Computed values

With r2SCAN, we obtain for ordered Sr0.5Ca0.5Si2 in P2/c an energy of mixing from SrSi2 and CaSi2 in the I41/amd structure of 7.264 meV/atom.